Simulation summary

According to r2SCAN, tetragonal Ca4Ag3Ga (space group P4/mmm, No. 123) has a (ρλ)_max (worst transport axis) of 20.0 ×10⁻¹⁶ Ω m².